Simulation summary

Q: What does r2SCAN meta-GGA give for the Frank partial of vacancy type in GaP (F-43m) (Burgers vector 1/3⟨111⟩, line along ⟨110⟩, fault plane (111), core structure: 5/7 ring, with every atom fourfold, dipole array with cores 16 Å apart) (remark: not checked against measurements; the cell has little or no gap, so it may not be converged)?
A: The shortest Ga-P bond (at the Ga core) is 2.28 Å, the longest Ga-P bond (at the Ga core) is 2.59 Å, the shortest Ga-Ga bond (at the Ga core) is 2.50 Å and the longest Ga-Ga bond (at the Ga core) is 2.58 Å.